Computed values

Y2ZnAl in P4/mmm; PET-OMAD-S (machine-learned potential); mean atomic volume 22.3 Å^3/atom
monoclinic NbW3Al4 in Pm; HSE12+SOC; electronic DOS in a window of about ±0.2 eV centered on the Fermi energy 0.271 states/eV per atom
rhombohedral AuAlS2 in R-3m; DFT (r2SCAN); lattice parameter a 3.537 Å; cell parameter along the c axis 21.41 Å; density ρ 6.187 g/cm^3; average nearest-neighbor distance 2.325 Å
Sc3Zn2Ga in P-3m1, +0.8% biaxial strain in the (0001) plane; hybrid DFT (HSE06); mean atomic volume 19.0 Å^3/atom